Computed values

- TaNbSbO7F [Amm2]: SCAN+rVV10 (remark: doubtful: the cell and its end members may not have kept one structure) enthalpy of mixing ΔH_mix from the Cmmm end members Nb2SbO7F and Ta2SbO7F -0.099 meV/atom